With rev-vdW-DF2 on r2SCAN+rVV10 geometries, we obtain for Ti (single atom) / free-standing pristine hexagonal SiO<sub>2</sub> bilayer (remark: not checked against measurements) a through-sheet diffusion barrier from where the atom lands of 0.50 eV. Calculations on an In atom (with a share of the trapped electrons; neighbours O at 2.19, 2.20, 2.23, 2.24 and 2.28 Å; nearest metal Ga at 2.95 Å; 1.85 Å from the defect) at an O vacancy (charge 0; the missing O was bonded to 3 In and 1 Ga; nearest metals Ga at 1.4 Å, In at 1.9 Å, In at 2.2 Å, In at 2.6 Å and Ga at 3.4 Å) in am-InGaZnO<sub>4</sub> with r2SCAN ΔSCF (remark: not checked against measurements; a learned potential made the glass) yield an indium 3d core-level binding energy minus its mean value in the film without defects of -0.19 eV. Calculations on m-Hf<sub>0.5</sub>Zr<sub>0.5</sub>O<sub>2</sub> (space group P21/c) with substitutional Y at 3.12% and Gd at 3.12% of cation sites plus charge-compensating vacancies at 1.56% of O sites (stress-free, one quasi-random Hf15Zr15YGdO63 cell) with HSE06 (remark: not checked against measurements) yield a shortest cell edge in the pseudocubic setting of 5.173 Å, an intermediate pseudocubic lattice parameter of 5.197 Å and a largest pseudocubic lattice parameter of 5.336 Å. Calculations on bis(acetylacetonato)dioxomolybdenum adsorbed on bare Mo(110) (1.54 nm² cell, gas at 10 Pa) with transition-state theory on optB88-vdW//r2SCAN+rVV10 (remark: not checked against measurements; the adsorbed molecule has a nearly broken bond) yield a log10 of the fractional coverage of physisorbed or chemisorbed intact molecules in equilibrium with the gas at 250 °C, not counting reactions of 0.0. Calculations on the hydrogen-silicon pair (H<sub>i</sub>–Si<sub>La</sub>) in hexagonal lanthanum oxide (in its lowest form at each charge) with HSE06 (remark: not checked against measurements) yield a minimum eigenvalue of the elastic dipole tensor P(q = -2), electron chemical potential at the VBM (positive for a defect that expands the host) of 3.6 eV, an intermediate principal component of the defect elastic dipole in charge state -2, Fermi energy at the valence-band maximum, positive for a defect that expands the host of 6.8 eV and a largest principal value of the elastic dipole tensor in charge state -2 with the Fermi level at the VBM (positive for lattice expansion) of 12.4 eV. Calculations on gaseous WO2(OMe) (name: methoxodioxotungsten) with ωB97M-V//ωB97X-D3(BJ) yield a W 5d contribution to the orbital occupied by the extra electron at the optimized anion geometry of 58 %, a W 6s contribution to the orbital occupied by the extra electron at the optimized anion geometry of 38 % and an rms radius of the added electron's orbital at the anion equilibrium geometry of 1.6 Å. With r2SCAN-D4//ωB97X-D3(BJ), we obtain for the gas-phase dissociative electron attachment e⁻ + Si(CH2SiMe3)F3 → SiF3 + CH2SiMe3⁻ (remark: not checked against measurements) a thermodynamic energy threshold E<sub>thr</sub> at 0 K of 3.43 eV. Calculations on the surface reaction CH<sub>3</sub>CH(CH<sub>3</sub>)O(ads) + N<sub>2</sub>H<sub>4</sub>(ads) → CH<sub>3</sub>CH(CH<sub>3</sub>)OH(ads) + NH<sub>2</sub>NH(ads) on N/Ti-terminated TiN(100) with r2SCAN+rVV10//rev-vdW-DF2 (remark: the same calculation in rev-vdW-DF2 missed its lab check; a lower minimum lies just before the saddle; the top lies below the separated reactants or products) yield an E<sub>a</sub> relative to separately adsorbed reactants of 0.44 eV.